According to r²SCAN, WMo2N6 in I4_1/amd has an atomic volume of 25.4 A^3/atom.
At the r2SCAN+rVV10 level, Bi4As2S3 in P-3m1 shows an atomic volume of 26.4 A^3/atom.
According to r²SCAN, Nb8C in Pmn21 has an atomic volume of 16.7 A^3/atom.
At the r2SCAN+U level, ZnCo2MnO4 in Pmc2_1 shows an atomic volume of 12.2 A^3/atom.